| Formula | Space group | Method | Average volume per atom [Å³ per atom] |
|---|---|---|---|
| Cu7MgRh6O14 | P-1, No. 2 | r2SCAN meta-GGA | 11.6 |